Computed values

GaInS3 (Cc), reaction: uptake_O2 by the RPA on a reaction (on r²SCAN's orbitals, with some energies from r²SCAN) (remark: with the correction of another form of a product) => energy released by reactive uptake of O2 in the random-phase approximation 4.57 eV per molecule